Simulation summary

A N vacancy defect complexed with an interstitial H atom in 2H-AlN (charge -1, spin 1/2, about C1 symmetry, nucleus: N with 4 Al at 1.87 to 1.90 Å, 1.9 Å from the atom with the most spin) was studied in DD-PBE0 on HSE06 geometries, where its a_iso(¹⁴N) equals 25.7 MHz, its dipolar hyperfine coupling T of ¹⁴N (A∥ = A_iso + 2T) equals 2.54 MHz, its ¹⁴N quadrupole coupling constant e²qQ/h equals -0.14 MHz and its atomic spin population (Voronoi partitioning) equals 0.058 electrons.